Computed values

cubic WO₃ by HSE06@PBE => computed bandgap energy 2.15 eV; vs measured: WO3 (monoclinic, P21/c): band gap = 2.79 eV (powder, sheet-like crystals with predominant {002} facets)
ScTaO₄ in #36, pressure: 15 GPa by LAK => computed bandgap energy 4.52 eV